{"compound": "Ta (tantalum)", "space_group": "Im-3m, #229", "system": "unsupported (110) film with a thickness of 0.7 nm, made, 3 atomic layers thick, top surface covered by an ordered chlorine overlayer at 6.5 atoms nm⁻²", "method": "r²SCAN", "adsorbate height h_Cl measured from the film's topmost atom [angstrom]": 1.84, "minimum distance between adsorbed Cl and its nearest Ta neighbor [angstrom]": 2.57}
{"compound": "monoclinic (P21/c) ZrO2 with Ga on 6.25% of the cation sites and compensating vacancies on 1.56% of the O sites", "system": "clamped to the polar phase's (001) plane at -2% biaxial strain, in its own lowest orientation, one quasi-random Zr30Ga2O63 cell", "method": "GGA-PBEsol", "remark": "not checked against measurements", "shortest pseudocubic lattice parameter [angstrom]": 4.940, "intermediate pseudocubic lattice parameter [angstrom]": 5.142, "longest pseudocubic lattice parameter [angstrom]": 5.370}
{"compound": "Sb_5 on NH-terminated TiN(111), NH filling every site of the next N layer", "system": "putative global minimum, unreacted with the surface", "method": "RPBE", "remark": "the same calculation in r2SCAN+rVV10 missed its lab check; an idealized termination", "−E_form per atom of the adsorbed cluster, relative to isolated adatoms (positive = stable) [eV]": 1.86, "energy required to detach a single atom from the cluster onto the bare surface as an isolated adatom [eV]": 1.33, "cohesive energy per atom of the adsorbed cluster, including its bonding to the surface, vs. free atoms (positive = bound) [eV]": 2.00, "dissociation energy into adsorbed 3-atom and 2-atom clusters [eV]": 1.83}
{"compound": "bare r-GeO2(110) (rutile phase)", "system": "surface O atom (bonded to 2 Ge; level with the surface's top heavy atom; one of 6 alike)", "method": "PBEsol ΔSCF on r²SCAN+rVV10 geometries", "remark": "its lab check passed, but had no case like this", "oxygen 1s ionisation energy referred to the vacuum level and calibrated against one measured line [eV]": 536.58, "ΔBE(O 1s) vs. the substrate peak [eV]": -1.35}
{"compound": "dissociative electron attachment to gas-phase CrO2H2 yielding Cr(O)H2⁻ + O", "method": "ωB97M-V//ωB97X-D3(BJ)", "remark": "not checked against measurements; unsure, as CCSD(T) disagrees; the double hybrid and the other functionals disagree", "thermochemical onset at 0 K [eV]": 2.31}
{"compound": "Mo (molybdenum)", "space_group": "Im-3m, #229", "system": "unsupported (100) film with a thickness of 0.63 nm, made, thickness: 4 atomic layers, top-side adsorbate: ordered N at 10.1 atoms/nm², temperature: 300 K, transport direction: [001]", "method": "PBEsol on rescaled r²SCAN geometries", "remark": "not checked against measurements; functionals differ widely on its moments", "Sharvin conductance per width G_Sh/W at a Fermi-level offset of -0.2 eV [G₀/nm]": 8.91, "Sharvin conductance per width G_Sh/W at a Fermi-level offset of -0.1 eV [G₀/nm]": 9.89, "Sharvin conductance per width G_Sh/W at a Fermi-level offset of +0.1 eV [G₀/nm]": 10.8, "Sharvin conductance per width G_Sh/W at a Fermi-level offset of +0.2 eV [G₀/nm]": 10.8}
{"compound": "tetragonal barium titanate", "space_group": "P4mm, #99", "system": "iron substitutional on titanium (FeTi)", "method": "DD-RSH-CAM", "remark": "the perfect host is probably unstable at 0 K", "r_min(Fe–O), charge state q = -1 [angstrom]": 1.93, "Fe displacement from the ideal lattice site, charge state -1 [angstrom]": 0.01, "r_min(Fe–O), charge state q = -2 [angstrom]": 2.09, "Fe displacement from the ideal lattice site, charge state -2 [angstrom]": 0.08}
{"compound": "MoSi2", "space_group": "I4/mmm", "system": "free-standing 0.39 nm thick (001) film, 3 atomic layers, both faces Si-terminated and cut 1.29 Å above the next Mo layer", "method": "RPBE on rescaled r²SCAN geometries", "remark": "this method missed its lab check on elements' work functions; the relaxation wasn't fully converged", "WF [eV]": 4.38}